HSE06 run on HfZrO4 in P-1, Si on O's site, an ordered alloy, on the 2i site with 1 Hf + 2 Zr + 1 O neighbours at a mean 2.20 Å finished: highest stable charge q = 6 e, lowest stable charge state q = -2 e
r²SCAN+rVV10 with HSE06 band edges run on 2H-tungsten(IV) selenide, strontium substituting for tungsten (SrW) (remark: a further charge may be stable) finished: highest stable charge q = 0.00 e, lowest stable charge state q = -2 e
DD-RSH-CAM run on ceria (CeO2) in Fm-3m, Ti on Ce's site (remark: this method missed its lab check) finished: highest stable charge q = 4 e, lowest stable charge state q = 0.00 e
r²SCAN+rVV10 with HSE06 band edges run on hexagonal molybdenum(IV) telluride, indium substituting for molybdenum (InMo) (remark: a further charge may be stable; this method missed its lab check) finished: highest stable charge q = 1 e
HSE06 run on monoclinic diarsenic triselenide, nitrogen interstitial (Nᵢ) (remark: a further charge may be stable; a lower state may be missing; this method missed its lab check) finished: highest stable charge q = 0.00 e, lowest stable charge state q = -1 e
DD-RSH-CAM run on 3C-carborundum in F4̄3m, hydrogen substituting for carbon (HC) (remark: a further charge may be stable) finished: highest stable charge q = 3 e, lowest stable charge state q = 0.00 e
DD-RSH-CAM run on zinc-blende gallium monoarsenide in F4̄3m, carbon interstitial (Cᵢ) (remark: a lower state may be missing; this method missed its lab check) finished: highest stable charge q = 1 e, lowest stable charge state q = -1 e
DD-RSH-CAM run on zinc-blende aluminum monophosphide in F4̄3m, nickel interstitial (Niᵢ) (remark: a lower state may be missing; a further charge may be stable; this method missed its lab check) finished: highest stable charge q = 2 e, lowest stable charge state q = 0.00 e
DD-RSH-CAM run on zinc-blende ZnSe, lithium interstitial (Liᵢ) (remark: a lower state may be missing; this method missed its lab check) finished: highest stable charge q = 1 e, lowest stable charge state q = 0.00 e
DD-RSH-CAM run on tetragonal GeSi₃ in P4̄m2, arsenic substituting for silicon (AsSi), ordered alloy, 2g site coordinated by 2 Si and 2 Ge, mean distance 2.38 Å (remark: a further charge may be stable; this method missed its lab check) finished: highest stable charge q = 1 e, lowest stable charge state q = 0.00 e
HSE06 run on cubic BN (boron nitride) in F4̄3m, lanthanum substituting for boron (LaB) (remark: a charge may not be stable) finished: highest stable charge q = 2 e
r²SCAN with HSE06 band edges run on orthorhombic Ta₃N₅ (tritantalum pentanitride) in Cmcm, fluorine substituting for nitrogen (FN), Wyckoff position 8f, coordinated by 3 Ta at 2.01 Å on average (remark: a further charge may be stable) finished: highest stable charge q = 2 e, lowest stable charge state q = 0.00 e
r²SCAN with HSE06 band edges run on α-Al2O3 in R-3c, Zr on Al's site (remark: this method missed its lab check) finished: highest stable charge q = 1 e, lowest stable charge state q = -1 e
r²SCAN+rVV10 with HSE06 band edges run on rhombohedral diantimony tritelluride, molybdenum interstitial (Moᵢ) (remark: a lower state may be missing; a further charge may be stable; a charge may not be stable; this method missed its lab check) finished: highest stable charge q = 2 e, lowest stable charge state q = 0.00 e
HSE06 run on a vacancy of Mo in free-standing monolayer MoSi2N4 (remark: a further charge may be stable) finished: highest accessible stable charge state q = 0.00 e, minimum stable defect charge q_min = -2 e
HSE06 run on monoclinic gallium sesquioxide, bromine substituting for oxygen (BrO), Wyckoff letter i, multiplicity 4, bonded to 3 Ga, mean bond length 1.91 Å (remark: a charge may not be stable; the carriers may be the host's own; a further charge may be stable; this method missed its lab check) finished: highest stable charge q = 2 e